slab model of the orthorhombic Pca21 HfO2 (101) surface (free-standing, 8 cation layers), polar c axis, F⁻ adsorption on the positive face and H⁺ adsorption on the negative face, 1 of each per 36 Å² surface cell; r2SCAN+rVV10 (remark: not checked against measurements); mean Bader charge of the cations in cation layer 7 from the face the polarization points toward 2.66 e; mean Bader charge of the cations in cation layer 8 from the face the polarization points toward 2.60 e
an isolated pair of neutral Li and Tc atoms, lowest electronic state found, head-on collision, by centre-of-mass energy; scalar-relativistic CCSD(T) (remark: not checked against measurements); r_min(E = 1 eV) 1.766 angstrom; r_min(E = 3 eV) 1.523 angstrom; r_min(E = 10 eV) 1.198 angstrom; r_min(E = 30 eV) 0.959 angstrom; r_min(E = 100 eV) 0.706 angstrom; r_min(E = 300 eV) 0.4994 angstrom
solid As4O6 (SMILES O1[As]2O[As]3O[As]1O[As](O2)O3), molecular crystal, space group Fd-3m, 2 formula units per primitive cell; rev-vdW-DF2 (remark: this method missed its lab check on differences between like compounds; this functional's sublimation energies depend on the pseudopotentials); static sublimation energy without vibrational contributions 126.3 kJ mol⁻¹; sublimation enthalpy ΔH_sub at 298 K 121.8 kJ mol⁻¹; cohesive energy of the crystal relative to unrelaxed molecules 133.3 kJ mol⁻¹; molecular relaxation energy (gas-phase minimum minus isolated molecule at its crystal geometry) -7.0 kJ mol⁻¹
Co (cobalt metal) (space group #194), (0001) cleavage through a layer of substitutional Te on Co sites, tellurium sheet concentration 4.78/nm², equivalent to 1 in every 4 primitive planar cells, neutral supercell, split at an interlayer distance of 1.98 Å; RPBE on rescaled PBEsol geometries (remark: not checked against measurements); relaxed cleavage energy (sum over both faces) 1.846 J/m²